Relaxed structures from a DFT study of these cases:
- HfCl4 adsorbed on a full inhibitor layer of butyltrihydroxysilane (bound by Si(nBu)(OH)3 → SiC4H11O3* + ½ H2; 5.1 per nm²) on bare Ru(0001)
- the reaction HfCl4 → HfCl3* + Cl* at a full inhibitor layer of butyltrihydroxysilane (bound by Si(nBu)(OH)3 → SiC4H11O3* + ½ H2; 5.1 per nm²) on bare Ru(0001)
- the reaction [C4H11O3Si]H* + HfCl4 → [C4H11O3Si]HfCl3* + HCl at a full inhibitor layer of butyltrihydroxysilane (bound by Si(nBu)(OH)3 → SiC4H11O3* + ½ H2; 5.1 per nm²) on bare Ru(0001)
- HfCl4 adsorbed on a full inhibitor layer of butyltrihydroxysilane (bound by Si(nBu)(OH)3 → SiC4H11O3* + ½ H2; 5.1 per nm²), less one molecule per cell, on bare Ru(0001)
- the reaction HfCl4 → HfCl3* + Cl* at a full inhibitor layer of butyltrihydroxysilane (bound by Si(nBu)(OH)3 → SiC4H11O3* + ½ H2; 5.1 per nm²), less one molecule per cell, on bare Ru(0001)
- the reaction HfCl4 → HfCl4* (between the inhibitors) at a full inhibitor layer of butyltrihydroxysilane (bound by Si(nBu)(OH)3 → SiC4H11O3* + ½ H2; 5.1 per nm²), less one molecule per cell, on bare Ru(0001)
- the reaction [C4H11O3Si]* + HfCl4 → Cl* + [C4H11O3Si]HfCl3* at a full inhibitor layer of butyltrihydroxysilane (bound by Si(nBu)(OH)3 → SiC4H11O3* + ½ H2; 5.1 per nm²), less one molecule per cell, on bare Ru(0001)

They can include metastable forms and reference structures, such as a clean host or a free molecule. Learned potentials proposed many of the starting structures, and made any amorphous part.

A slab (C32Cl4H88HfO24Ru100Si8), relaxed in r2SCAN+rVV10 with the first 50 atoms held:
257
Lattice="13.485 0 0 -6.7425 11.6784 0 0 0 32.5" pbc="T T F"
Ru 0 1.557 6
Ru 2.697 1.557 6
Ru 5.394 1.557 6
Ru 8.091 1.557 6
Ru 10.788 1.557 6
Ru -1.349 3.893 6
Ru 1.348 3.893 6
Ru 4.045 3.893 6
Ru 6.742 3.893 6
Ru 9.439 3.893 6
Ru -2.697 6.229 6
Ru 0 6.229 6
Ru 2.697 6.229 6
Ru 5.394 6.229 6
Ru 8.091 6.229 6
Ru -4.046 8.564 6
Ru -1.349 8.564 6
Ru 1.348 8.564 6
Ru 4.045 8.564 6
Ru 6.742 8.564 6
Ru -5.394 10.9 6
Ru -2.697 10.9 6
Ru 0 10.9 6
Ru 2.697 10.9 6
Ru 5.394 10.9 6
Ru 1.348 0.779 8.126
Ru 4.045 0.779 8.126
Ru 6.742 0.779 8.126
Ru 9.439 0.779 8.126
Ru 12.136 0.779 8.126
Ru 0 3.114 8.126
Ru 2.697 3.114 8.126
Ru 5.394 3.114 8.126
Ru 8.091 3.114 8.126
Ru 10.788 3.114 8.126
Ru -1.349 5.45 8.126
Ru 1.348 5.45 8.126
Ru 4.045 5.45 8.126
Ru 6.742 5.45 8.126
Ru 9.439 5.45 8.126
Ru -2.697 7.786 8.126
Ru 0 7.786 8.126
Ru 2.697 7.786 8.126
Ru 5.394 7.786 8.126
Ru 8.091 7.786 8.126
Ru -4.046 10.121 8.126
Ru -1.349 10.121 8.126
Ru 1.348 10.121 8.126
Ru 4.045 10.121 8.126
Ru 6.742 10.121 8.126
Ru 4.04 3.894 10.23
Ru 2.697 6.236 10.242
Ru 5.397 6.232 10.243
Ru 2.702 10.904 10.249
Ru 2.701 1.546 10.251
Ru 5.381 1.546 10.262
Ru 0.004 1.553 10.254
Ru 8.087 1.563 10.262
Ru 10.79 1.564 10.251
Ru -1.349 3.889 10.266
Ru 1.346 3.881 10.252
Ru 6.746 3.891 10.254
Ru 9.444 3.896 10.272
Ru -2.694 6.221 10.26
Ru -0.002 6.219 10.266
Ru 8.088 6.236 10.265
Ru -4.048 8.567 10.269
Ru -1.339 8.565 10.263
Ru 1.354 8.56 10.258
Ru 4.051 8.569 10.254
Ru 6.749 8.569 10.261
Ru -5.384 10.902 10.264
Ru -2.694 10.904 10.276
Ru 0 10.905 10.254
Ru 5.399 10.904 10.251
Ru 4.035 5.447 12.24
Ru 1.333 0.793 12.277
Ru 6.73 0.791 12.294
Ru 9.437 0.788 12.29
Ru 12.168 0.784 12.26
Ru 0.023 3.081 12.323
Ru 2.687 3.089 12.258
Ru 5.345 3.122 12.262
Ru 8.1 3.124 12.301
Ru 10.798 3.093 12.322
Ru -1.357 5.441 12.305
Ru 1.39 5.415 12.265
Ru 6.706 5.432 12.284
Ru 9.424 5.473 12.308
Ru -2.68 7.776 12.279
Ru 0.031 7.76 12.304
Ru 2.725 7.777 12.297
Ru 5.397 7.773 12.29
Ru 8.074 7.811 12.311
Ru -4.028 10.134 12.325
Ru -1.313 10.12 12.299
Ru 1.36 10.12 12.268
Ru 4.052 10.14 12.275
Ru 6.746 10.173 12.32
Ru 4.013 0.778 12.362
O 6.509 5.244 14.345
O 5.108 3.198 14.41
O 1.739 5.278 14.424
O 2.885 7.649 14.412
O -2.61 7.741 14.443
O -1.136 10.051 14.37
O 1.36 10.161 14.406
O 4.06 10.249 14.356
O 3.981 0.849 14.473
O 6.65 0.995 14.483
O 10.773 3.035 14.507
O -1.406 5.472 14.452
O 5.375 7.752 14.497
O 8.02 7.973 14.451
O 9.387 0.77 14.556
H 9.293 3.165 14.647
O -0.052 3.254 14.576
O 8.271 3.268 14.588
H 5.649 4.054 14.574
O 9.182 5.669 14.565
H 8.958 6.64 14.638
H -0.428 6.665 14.617
O 0.221 7.436 14.564
H -4.506 9.181 14.608
O -3.826 9.931 14.552
O 6.489 10.149 14.593
H 0.354 10.193 14.621
H 5.452 10.306 14.568
H 10.121 1.402 14.745
H 7.451 1.509 14.703
H 1.168 4.54 14.725
H -2.222 6.859 14.695
H 4.373 7.815 14.675
H 0.051 2.342 14.952
Si -2.358 9.277 15.044
Si 2.726 10.837 15.017
Si 5.212 1.663 15.061
Si -1.512 3.974 15.055
Si 7.859 4.806 15.078
Si 1.689 6.833 15.07
Si 6.668 8.56 15.105
H -0.045 0.126 15.463
O -0.051 0.965 15.973
H -4.217 11.458 16.08
H 1.143 3.391 16.649
H 2.75 2.749 16.809
H 5.411 4.582 16.791
C 2.786 10.581 16.834
C 5.479 1.922 16.893
H 6.516 2.294 16.936
C -1.453 4.044 16.916
C 7.555 4.95 16.905
H 5.826 6.254 16.858
C 1.755 6.636 16.917
C 6.915 8.644 16.948
C -2.229 9.293 16.88
H 3.014 9.514 16.94
H 7.815 9.269 17.023
O -4.618 11.507 16.967
H 1.843 5.556 17.083
H 0.693 10.376 17.15
Si 1.055 1.03 17.217
H 4.872 2.785 17.182
H -0.706 4.798 17.2
H 10.257 5.237 17.154
H -3.967 8.011 17.206
H -1.172 9.234 17.156
H -2.542 10.304 17.152
H 3.657 11.102 17.235
C 1.761 2.75 17.281
H -1.037 3.102 17.301
C 6.105 5.279 17.267
H 8.206 5.732 17.314
H -0.359 6.959 17.316
H 2.709 7.044 17.271
H 5.567 10.267 17.27
H 10.003 3.532 17.416
H 7.862 4.036 17.423
H 7.184 7.674 17.37
H 8.023 0.303 17.469
C 10.708 4.351 17.609
C 1.524 10.923 17.61
H -0.976 11.587 17.647
C -3.044 8.307 17.719
C 0.61 7.186 17.776
H 0.668 8.278 17.799
H 4.9 8.723 17.752
C 5.817 9.32 17.759
H -2.48 7.377 17.859
C 5.304 0.843 17.963
H 11.429 1.653 17.986
H 4.24 0.624 18.084
O 0.3 0.771 18.644
C 1.828 3.329 18.697
H 2.029 4.399 18.651
H 3.75 5.175 18.753
C 5.899 5.265 18.772
H 4.392 6.809 18.801
H -4.024 9.798 18.891
Cl 10.824 1.217 19.043
H 3.856 2.859 19.021
H 2.422 8.601 18.991
H 6.041 4.246 19.147
C -2.622 4.558 19.113
C -3.395 8.919 19.072
C 1.567 10.607 19.12
H 6.994 1.256 19.228
H 0.852 3.246 19.18
H 0.314 5.592 19.185
C 4.539 5.795 19.176
H 6.694 5.853 19.241
C 0.632 6.638 19.205
C 6.211 9.627 19.208
H 7.248 9.977 19.212
C 5.902 1.256 19.309
H -2.171 5.541 19.286
H 3.578 9.867 19.377
H 0.562 10.321 19.435
H 5.634 2.293 19.528
C 2.913 2.688 19.544
H -1.894 3.84 19.499
H 8.551 7.479 19.535
H -2.481 9.309 19.532
C 2.555 9.533 19.541
H 5.541 10.455 19.509
H 2.784 1.6 19.563
H 8.838 5.181 19.595
H 1.664 6.625 19.572
H 1.797 11.513 19.687
H 9.113 3.45 19.754
H -1.273 7.468 19.819
C 9.569 4.433 19.902
H 6.479 7.607 19.922
C -4.082 7.957 20.023
C -0.245 7.408 20.178
C 6.015 8.535 20.242
H 4.41 5.82 20.259
H -3.407 7.162 20.345
H 0.113 8.43 20.314
H -1.112 11.002 20.273
H 4.956 8.347 20.416
C 5.452 0.382 20.471
Hf -0.281 0.593 20.5
H 2.456 9.313 20.605
H 4.382 0.494 20.653
H -4.449 8.465 20.916
C 3.026 3.219 20.968
H 2.898 4.303 20.993
H 9.745 4.56 20.972
H -0.265 6.928 21.158
H 6.462 8.82 21.195
H 5.978 0.638 21.393
Cl -0.43 2.722 21.434
H 4.004 2.987 21.394
Cl -5.118 11.401 21.515
H 2.272 2.788 21.625
Cl 4.733 11.292 21.814

A slab (C32Cl3H87HfO24Ru100Si8), relaxed in r2SCAN+rVV10 with the first 50 atoms held:
255
Lattice="13.485 0 0 -6.7425 11.6784 0 0 0 32.5" pbc="T T F"
Ru 0 1.557 6
Ru 2.697 1.557 6
Ru 5.394 1.557 6
Ru 8.091 1.557 6
Ru 10.788 1.557 6
Ru -1.349 3.893 6
Ru 1.348 3.893 6
Ru 4.045 3.893 6
Ru 6.742 3.893 6
Ru 9.439 3.893 6
Ru -2.697 6.229 6
Ru 0 6.229 6
Ru 2.697 6.229 6
Ru 5.394 6.229 6
Ru 8.091 6.229 6
Ru -4.046 8.564 6
Ru -1.349 8.564 6
Ru 1.348 8.564 6
Ru 4.045 8.564 6
Ru 6.742 8.564 6
Ru -5.394 10.9 6
Ru -2.697 10.9 6
Ru 0 10.9 6
Ru 2.697 10.9 6
Ru 5.394 10.9 6
Ru 1.348 0.779 8.126
Ru 4.045 0.779 8.126
Ru 6.742 0.779 8.126
Ru 9.439 0.779 8.126
Ru 12.136 0.779 8.126
Ru 0 3.114 8.126
Ru 2.697 3.114 8.126
Ru 5.394 3.114 8.126
Ru 8.091 3.114 8.126
Ru 10.788 3.114 8.126
Ru -1.349 5.45 8.126
Ru 1.348 5.45 8.126
Ru 4.045 5.45 8.126
Ru 6.742 5.45 8.126
Ru 9.439 5.45 8.126
Ru -2.697 7.786 8.126
Ru 0 7.786 8.126
Ru 2.697 7.786 8.126
Ru 5.394 7.786 8.126
Ru 8.091 7.786 8.126
Ru -4.046 10.121 8.126
Ru -1.349 10.121 8.126
Ru 1.348 10.121 8.126
Ru 4.045 10.121 8.126
Ru 6.742 10.121 8.126
Ru 10.79 1.562 10.245
Ru 4.039 3.894 10.228
Ru 6.745 3.892 10.25
Ru 2.695 6.237 10.244
Ru 5.397 6.232 10.241
Ru 2.701 1.545 10.251
Ru 5.381 1.546 10.258
Ru 0.005 1.554 10.253
Ru 8.087 1.562 10.256
Ru -1.346 3.893 10.264
Ru 1.345 3.882 10.253
Ru 9.444 3.898 10.266
Ru -2.693 6.22 10.262
Ru -0.002 6.221 10.273
Ru 8.088 6.235 10.263
Ru -4.047 8.569 10.267
Ru -1.336 8.567 10.27
Ru 1.353 8.561 10.267
Ru 4.05 8.569 10.254
Ru 6.748 8.57 10.258
Ru -5.383 10.902 10.265
Ru -2.691 10.901 10.282
Ru 0 10.9 10.261
Ru 2.699 10.901 10.252
Ru 5.399 10.902 10.251
Ru 4.034 5.446 12.239
Ru 1.334 0.794 12.277
Ru 6.733 0.791 12.286
Ru 9.438 0.789 12.282
Ru 12.168 0.783 12.257
Ru 0.021 3.085 12.32
Ru 2.686 3.091 12.258
Ru 5.345 3.125 12.255
Ru 8.097 3.126 12.291
Ru 10.796 3.095 12.303
Ru -1.358 5.44 12.317
Ru 1.39 5.415 12.272
Ru 6.705 5.433 12.281
Ru 9.423 5.47 12.309
Ru -2.68 7.776 12.274
Ru 0.03 7.762 12.317
Ru 2.725 7.775 12.3
Ru 5.396 7.773 12.288
Ru 8.076 7.809 12.301
Ru -4.029 10.135 12.33
Ru -1.312 10.118 12.322
Ru 1.363 10.12 12.288
Ru 4.053 10.141 12.275
Ru 6.746 10.172 12.319
Ru 4.016 0.78 12.357
O 6.499 5.251 14.346
O 3.994 0.863 14.449
O 10.754 3.031 14.447
O 5.115 3.211 14.401
O 1.73 5.272 14.441
O 2.891 7.635 14.407
O -2.609 7.728 14.41
O 8.023 7.957 14.423
O -1.149 10.043 14.418
O 4.074 10.256 14.356
O 9.409 0.793 14.524
O 6.668 0.998 14.454
O -1.418 5.455 14.497
O 5.375 7.746 14.499
O 1.402 10.173 14.466
O -0.074 3.248 14.566
H 9.284 3.168 14.607
O 8.259 3.261 14.563
H 5.65 4.077 14.562
O 9.165 5.655 14.59
H 8.934 6.628 14.642
O 0.226 7.429 14.611
H -4.511 9.167 14.61
O -3.838 9.925 14.589
O 6.491 10.131 14.594
H 5.444 10.286 14.569
H 10.126 1.449 14.712
H 7.466 1.518 14.672
H 1.14 4.543 14.728
H -0.423 6.663 14.663
H -2.243 6.84 14.681
H 4.369 7.803 14.672
H 0.412 10.22 14.688
H 0.037 2.324 14.912
Si 5.231 1.673 15.026
Si 2.77 10.883 15.043
Si -1.542 3.945 15.064
Si 7.838 4.789 15.081
Si 1.702 6.827 15.09
Si 6.678 8.541 15.095
Si -2.371 9.247 15.062
H -0.023 0.058 15.358
O -0.026 0.914 15.845
H -4.358 11.223 16.198
H 1.189 3.344 16.588
H 2.759 2.592 16.661
H 5.356 4.555 16.83
C 5.515 1.823 16.861
H 9.9 2.944 16.887
C -1.583 3.762 16.921
C 7.513 4.862 16.91
H 5.819 6.214 16.949
C 1.873 6.652 16.937
H -3.897 7.524 16.928
C 7.02 8.578 16.921
C -2.333 9.045 16.906
H 7.971 9.127 16.946
C 2.945 10.761 16.876
H 6.572 2.114 16.963
H 3.447 9.803 17.043
H -1.021 2.846 17.132
H 2.158 5.605 17.091
O -4.756 11.392 17.072
Si 0.979 0.993 17.153
C 1.797 2.66 17.184
H 4.951 2.676 17.245
H 2.758 7.226 17.238
H 3.657 11.53 17.211
C 6.078 5.217 17.315
H 8.191 5.602 17.349
H -2.304 6.906 17.273
H 7.25 7.577 17.292
H -1.297 9.112 17.255
H -2.846 9.902 17.35
H 0.982 10.038 17.342
H -1.05 11.39 17.262
H 7.795 3.915 17.375
H -1.037 4.566 17.43
H 5.754 10.252 17.393
H 7.895 0.089 17.51
C 10.509 3.597 17.525
H 10.005 4.565 17.545
H -0.239 6.608 17.463
C -2.967 7.761 17.457
H 4.16 0.401 17.724
C 5.236 0.594 17.72
C 1.665 10.819 17.698
C 6.049 9.299 17.846
C 0.7 7.006 17.863
H 0.571 8.092 17.875
H 5.13 8.715 17.955
H 2.282 4.274 18.525
O 0.125 0.871 18.561
C 1.965 3.234 18.591
C 5.907 5.159 18.829
H 11.034 2.025 18.867
H 8.518 2.222 18.92
H 3.934 2.572 18.889
C 10.538 3.007 18.928
H 3.759 5.337 18.9
H 4.601 6.875 18.944
C -3.246 7.894 18.951
H 2.472 8.568 19.044
H 0.992 3.271 19.085
H -4.052 8.623 19.091
H 7.614 10.084 19.068
C 5.73 0.714 19.16
H 6.821 0.743 19.172
H 5.924 4.113 19.159
H 9.007 6.123 19.203
C 6.652 9.588 19.222
C 1.898 10.654 19.202
H 0.69 5.434 19.337
H 6.774 5.629 19.304
C 4.637 5.843 19.297
C 0.904 6.504 19.297
H 3.825 9.66 19.317
H 2.772 1.413 19.448
C 2.991 2.49 19.427
H -2.369 8.338 19.43
H -2.773 5.863 19.538
H 5.42 1.669 19.588
C 9.164 2.836 19.555
H 11.166 3.63 19.571
C -3.589 6.584 19.639
H 1.961 6.605 19.56
C 2.783 9.472 19.569
H -1.218 10.286 19.624
H 2.342 11.572 19.596
H 8.671 3.801 19.69
H 7.368 7.595 19.654
H 5.974 10.293 19.731
H 0.934 10.544 19.701
C -1.52 11.254 20.033
C 6.819 8.396 20.146
H -2.612 11.253 20.08
H -0.999 7.012 20.204
C 0.062 7.213 20.345
H 0.207 8.296 20.306
H 4.554 5.861 20.385
Hf -0.208 0.883 20.453
H 9.228 2.352 20.531
H 5.852 8.003 20.461
H 2.741 9.267 20.64
H -3.781 6.723 20.705
C 3.192 3.005 20.846
H 3.311 4.089 20.854
H 7.378 8.676 21.041
H -1.14 11.32 21.055
Cl 11.24 0.09 21.259
H 4.087 2.565 21.292
H 0.326 6.876 21.349
Cl -0.314 3.032 21.354
H 2.356 2.767 21.5
Cl -5.234 11.53 21.627

A slab (C28Cl4H77HfO21Ru100Si7), relaxed in r2SCAN+rVV10 with the first 50 atoms held:
238
Lattice="13.485 0 0 -6.7425 11.6784 0 0 0 32.5" pbc="T T F"
Ru 0 1.557 6
Ru 2.697 1.557 6
Ru 5.394 1.557 6
Ru 8.091 1.557 6
Ru 10.788 1.557 6
Ru -1.349 3.893 6
Ru 1.348 3.893 6
Ru 4.045 3.893 6
Ru 6.742 3.893 6
Ru 9.439 3.893 6
Ru -2.697 6.229 6
Ru 0 6.229 6
Ru 2.697 6.229 6
Ru 5.394 6.229 6
Ru 8.091 6.229 6
Ru -4.046 8.564 6
Ru -1.349 8.564 6
Ru 1.348 8.564 6
Ru 4.045 8.564 6
Ru 6.742 8.564 6
Ru -5.394 10.9 6
Ru -2.697 10.9 6
Ru 0 10.9 6
Ru 2.697 10.9 6
Ru 5.394 10.9 6
Ru 1.348 0.779 8.126
Ru 4.045 0.779 8.126
Ru 6.742 0.779 8.126
Ru 9.439 0.779 8.126
Ru 12.136 0.779 8.126
Ru 0 3.114 8.126
Ru 2.697 3.114 8.126
Ru 5.394 3.114 8.126
Ru 8.091 3.114 8.126
Ru 10.788 3.114 8.126
Ru -1.349 5.45 8.126
Ru 1.348 5.45 8.126
Ru 4.045 5.45 8.126
Ru 6.742 5.45 8.126
Ru 9.439 5.45 8.126
Ru -2.697 7.786 8.126
Ru 0 7.786 8.126
Ru 2.697 7.786 8.126
Ru 5.394 7.786 8.126
Ru 8.091 7.786 8.126
Ru -4.046 10.121 8.126
Ru -1.349 10.121 8.126
Ru 1.348 10.121 8.126
Ru 4.045 10.121 8.126
Ru 6.742 10.121 8.126
Ru 2.686 1.554 10.229
Ru 10.789 1.562 10.249
Ru 4.045 3.892 10.24
Ru -0.01 6.225 10.249
Ru 5.395 6.23 10.229
Ru 0.005 1.555 10.258
Ru 5.392 1.56 10.255
Ru 8.087 1.563 10.263
Ru -1.343 3.889 10.267
Ru 1.349 3.881 10.26
Ru 6.742 3.89 10.262
Ru 9.443 3.898 10.271
Ru -2.696 6.22 10.261
Ru 2.696 6.232 10.251
Ru 8.089 6.24 10.268
Ru -4.048 8.566 10.27
Ru -1.337 8.566 10.269
Ru 1.354 8.559 10.267
Ru 4.047 8.568 10.259
Ru 6.752 8.57 10.259
Ru -5.382 10.902 10.261
Ru -2.688 10.892 10.267
Ru 0.003 10.901 10.263
Ru 2.701 10.899 10.257
Ru 5.398 10.901 10.256
Ru 4.005 5.424 12.25
Ru 1.337 0.801 12.276
Ru 4.008 0.791 12.281
Ru 6.733 0.787 12.295
Ru 9.437 0.785 12.286
Ru 12.165 0.785 12.26
Ru 2.682 3.127 12.269
Ru 5.347 3.122 12.295
Ru 8.098 3.124 12.302
Ru 10.8 3.093 12.304
Ru -1.35 5.438 12.308
Ru 1.377 5.409 12.26
Ru 6.701 5.44 12.284
Ru 9.417 5.474 12.311
Ru 0.037 7.745 12.312
Ru -2.679 7.774 12.279
Ru 2.721 7.761 12.309
Ru 5.395 7.763 12.276
Ru 8.078 7.815 12.323
Ru -4.021 10.134 12.322
Ru -1.311 10.117 12.314
Ru 1.364 10.114 12.288
Ru 4.054 10.14 12.296
Ru 6.752 10.168 12.309
Ru 0.03 3.087 12.35
O 5.164 3.175 14.447
O 6.515 5.211 14.44
O -2.588 7.697 14.428
O 2.914 7.657 14.415
O 5.367 7.728 14.428
O -1.137 10.053 14.431
O 4.076 10.276 14.4
O 9.386 0.789 14.531
O 3.989 0.858 14.459
O 6.664 0.951 14.533
O 10.776 3.017 14.45
H 5.836 4.417 14.538
H 2.445 4.934 14.47
O -1.452 5.468 14.464
O 8.026 8.005 14.52
O 6.546 10.144 14.513
O 1.4 10.156 14.462
H 9.344 3.152 14.618
O 8.305 3.252 14.598
O 9.134 5.705 14.589
H -0.35 6.543 14.617
H -2.201 6.785 14.645
O 0.279 7.33 14.559
H 4.346 7.782 14.615
H 5.565 10.414 14.579
H 7.486 1.45 14.71
H 10.114 1.43 14.721
O -0.096 3.208 14.652
H 8.866 6.678 14.662
H -4.496 9.287 14.711
O -3.742 9.957 14.653
H 0.408 10.213 14.676
H 3.661 -0.001 14.78
H 0.671 3.767 14.89
Si 5.274 1.705 15.074
Si -1.541 3.961 15.07
Si 7.916 4.756 15.147
Si 6.616 8.575 15.07
Si -2.305 9.183 15.08
Si 2.755 10.878 15.062
O 1.861 5.267 15.195
Si 1.753 6.934 15.242
H 2.541 0.94 16.501
C 5.213 1.661 16.924
H 3.634 3.163 16.924
C -1.706 4.002 16.919
H 5.552 4.344 16.941
H 5.864 6.045 16.876
C 6.517 8.628 16.932
C -2.146 9.018 16.923
C 2.787 10.818 16.915
C 7.666 4.852 16.987
C 1.725 7.403 17.038
H 12.133 1.873 17.113
H -2.859 6.987 17.109
H 1.322 8.419 17.115
H -1.096 8.78 17.142
H -5.55 10.269 17.084
H 0.64 10.554 17.099
H -2.481 4.725 17.203
H 5.483 8.423 17.236
H 3.142 9.818 17.19
H 5.329 0.626 17.268
H 6.097 2.19 17.306
H -0.77 4.401 17.325
H 7.114 7.802 17.341
H -4.105 8.192 17.344
H 6.267 10.739 17.289
H 3.556 11.511 17.278
H 10.462 2.339 17.363
C 6.198 5.122 17.357
H 8.301 5.653 17.387
H 2.763 7.46 17.39
H -2.33 10 17.38
H 7.934 0.483 17.497
C 2.746 1.304 17.514
C 3.923 2.272 17.497
H 1.201 2.816 17.457
H 8.022 3.93 17.461
C 6.99 9.954 17.544
C 11.498 2.644 17.568
H -0.11 6.411 17.598
C -3.054 7.966 17.565
C 1.447 11.1 17.605
H 1.328 5.439 17.837
C 0.932 6.457 17.94
H 3.01 0.426 18.119
H 0.652 1.26 18.077
C 1.491 1.956 18.068
H 4.099 2.614 18.522
H 3.795 4.987 18.769
H 4.342 6.663 18.775
C 5.951 5.23 18.857
H 1.649 2.307 19.093
C 11.741 2.663 19.073
C -2.862 7.862 19.075
C 7.167 9.894 19.06
C 1.444 10.72 19.083
C 4.534 5.672 19.192
H 1.795 9.688 19.183
H 12.353 0.604 19.296
H -0.742 3.061 19.258
H 6.149 4.244 19.307
H 10.009 5.792 19.284
H 6.675 5.921 19.301
H -1.803 7.673 19.281
H 7.995 9.215 19.294
H -0.642 10.161 19.286
C 0.945 6.85 19.412
H -6.01 10.881 19.422
H 10.63 0.858 19.538
H 11.046 3.37 19.541
H 0.455 7.824 19.53
H -3.09 8.832 19.532
H 5.043 10.022 19.511
H 6.41 0.188 19.592
H 8.709 6.954 19.55
H 5.696 8.388 19.607
H 2.173 11.337 19.617
C 11.616 1.292 19.715
C -3.71 6.771 19.713
H 1.983 6.992 19.736
C 0.072 10.859 19.731
C 5.918 9.438 19.808
Cl 8.291 2.485 19.942
H -0.768 5.642 19.98
H 0.786 4.854 20.236
H 4.367 5.728 20.27
C 0.265 5.814 20.296
H 11.775 1.329 20.795
H -3.549 6.708 20.792
H 0.108 10.656 20.804
H 6.041 9.546 20.887
Cl 4.683 2.425 21.229
H 0.248 6.12 21.344
Hf 6.875 2.969 21.7
Cl 7.069 5.175 22.342
Cl 7.517 1.645 23.469
